Simulation summary

At the the learned potential PET-OMATPES, at its own relaxed structure and not DFT's level, U₁₁Mo₂N₇ (I4/mmm, #139) shows an equilibrium volume predicted by a machine-learned interatomic potential of 15.95 Å3/atom, a formation energy ΔE_f with structures relaxed and evaluated by a machine-learned interatomic potential of -0.983 eV/atom and a MLIP energy above competing phases (MLIP-relaxed structures) of 96 meV atom⁻¹.
At the the learned potential PET-MAD, at its own relaxed structure and not DFT's level, KLaMgSb₂ (P2₁/m, #11) shows an equilibrium volume predicted by a machine-learned interatomic potential of 35.74 Å3/atom, a formation energy ΔE_f with structures relaxed and evaluated by a machine-learned interatomic potential of -0.928 eV/atom and a MLIP energy above competing phases (MLIP-relaxed structures) of 133 meV atom⁻¹.
At the the learned potential PET-OMATPES, at its own relaxed structure and not DFT's level, Na₂Sr₂FeO₂S₂ (I4/mmm, #139) shows an equilibrium volume predicted by a machine-learned interatomic potential of 18.26 Å3/atom, a formation energy ΔE_f with structures relaxed and evaluated by a machine-learned interatomic potential of -1.853 eV/atom and a MLIP energy above competing phases (MLIP-relaxed structures) of 118 meV atom⁻¹.
At the the learned potential PET-MAD, at its own relaxed structure and not DFT's level, Bi₂AuS₃Cl (Cm, #8) shows an equilibrium volume predicted by a machine-learned interatomic potential of 30.28 Å3/atom, a formation energy ΔE_f with structures relaxed and evaluated by a machine-learned interatomic potential of -0.436 eV/atom and a MLIP energy above competing phases (MLIP-relaxed structures) of 77 meV atom⁻¹.